formula & symmetry & system & theory & remark & IP [eV] \\
\hline
thallium metaperiodate (TlIO$_4$) & I4$_1$/a, No. 88 & (100) facet, 8.8 Å slab & LDA & - & 7.18 \\
Sr$_5$O$_4$ & I4/m, No. 87 & (100) facet, 8.2 Å slab & HSE06 & - & 1.47 \\
RbLi2SbBr6 & R-3 & (10-10) surface, 7.9 Å film & HISS+SOC & - & 7.08 \\
YBiO$_2$I$_2$ & - & iodine-site bromine (next to 1 Bi, 4 I, 4 O and 4 Y) in a sheet, sublattice concentration 1/8 & r2SCAN & doubtful & 6.49 \\
Cs$_2$BaCd$_2$O$_4$ & C2/m, No. 12 & (010) facet, 4.0 Å slab & r2SCAN & - & 3.17 \\
TlMnAsI$_6$ & P312, No. 149 & (11$\bar{2}$0) facet, 7.3 Å slab & r2SCAN & - & 6.11 \\
Rb$_2$CaBr$_4$ & C2/m, No. 12 & (110) facet, 8.2 Å slab & LDA & - & 6.57 \\
SbAlTe$_3$ & P$\bar{1}$, No. 2 & (100) facet, 8.1 Å slab & revTPSS & - & 5.33 \\